Calculated properties

[hybrid DFT (HSE06)] cubic diamond (C), substitutional Ga impurity (Ga_C), charge +1, spin 1, about C3v symmetry, nucleus: C with 4 C at 1.53 to 1.54 Å, 3.73 Å from the atom with the most spin, mean of 6 alike (remark: probably depends on the cell's size): isotropic ¹³C hyperfine coupling a = 1.24 MHz, axial ¹³C hyperfine coupling b (A∥ = a + 2b) = 0.95 MHz, net spin on the atom (in its Voronoi cell) = 0.011 electrons, net s spin on the atom (in its PAW sphere) = 0.001 electrons, net p spin on the atom (in its PAW sphere) = 0.008 electrons
[PBEsol on HSE06 geometries] 4H-SiC (P63mc), interstitial Mo, 4H polytype, charge +2, spin 1, about Cs symmetry, nucleus: C with 4 Si at 1.86 to 2.07 Å and 1 Mo at 2.13 Å, 2.13 Å from the atom with the most spin (remark: the ground state is unsure): isotropic ¹³C hyperfine coupling a = 1.28 MHz, axial ¹³C hyperfine coupling b (A∥ = a + 2b) = -3.85 MHz, net spin on the atom (in its Voronoi cell) = 0.186 electrons